We ran mBJ on MnSiO4 in Cmmm, orthorhombic (remark: not the ground state) and found that its magnetic moment is 0.50 μ_B/atom.
We ran WC on ordered Zn2Sn0.5Si0.5O4 in F-43m, cubic (+3.6% shear strain between [110] and [001]) and found that its calculated smallest direct gap is 1.504 eV.